Computed values

Task: estimate the r²SCAN result for Al3 C2 N1 Ti6 (Cm).
Answer: shortest C–X distance (X in the first shell) 2.091 angstrom and distance from C to its farthest first-shell neighbor 2.103 angstrom

Q: What does PBEsol give for Ag1 C1 N1 S1 (C2/c)?
A: The shortest C–X distance (X in the first shell) is 1.173 angstrom and the distance from C to its farthest first-shell neighbor is 1.173 angstrom.

Task: estimate the HSE06 result for Mg2C3 (C2/m).
Answer: shortest C–X distance (X in the first shell) 1.318 angstrom and distance from C to its farthest first-shell neighbor 1.318 angstrom

Q: What does r²SCAN give for monoclinic barium carbonate (P21/m)?
A: The shortest C–X distance (X in the first shell) is 1.288 angstrom and the distance from C to its farthest first-shell neighbor is 1.291 angstrom.